* Tm7ScTa8C16 (P-1): r2SCAN (remark: 4f moments left out) net spin moment 0.0 Bohr magnetons per atom
* monoclinic BiLiBr$_4$ (C2/m, monoclinic): r2SCAN+rVV10 net spin moment 0.0 Bohr magnetons per atom
* SnBi2Se (R-3m): r2SCAN+rVV10 net spin moment 0.0 Bohr magnetons per atom
* FeSi8As7S8 (P1): r2SCAN+rVV10 (remark: the magnetic order is undecided) net spin moment 0.1 Bohr magnetons per atom
* tetragonal W$_3$Ge$_4$ (I4/mmm, tetragonal): r2SCAN net spin moment 0.0 Bohr magnetons per atom
* orthorhombic GaLi$_3$SiO$_5$ (Pna2$_1$, orthorhombic): r2SCAN net spin moment 0.0 Bohr magnetons per atom
* orthorhombic ZrHf$_2$Ge$_2$ (Cmmm, orthorhombic): r2SCAN net spin moment 0.0 Bohr magnetons per atom
* monoclinic SnY$_3$Se$_2$ (C2/c, monoclinic): r2SCAN net spin moment 0.0 Bohr magnetons per atom
* orthorhombic AlPt$_3$Fe$_2$ (Cmmm, orthorhombic): r2SCAN net spin moment 1.2 Bohr magnetons per atom
* RaSr7Ta32O88 (P312): r2SCAN net spin moment 0.0 Bohr magnetons per atom
* Ti3AlC (Pm-3m): r2SCAN+rVV10 net spin moment 0.0 Bohr magnetons per atom
* cubic Ir$_4$LuLa (F$\bar{4}$3m, cubic): r2SCAN net spin moment 0.0 Bohr magnetons per atom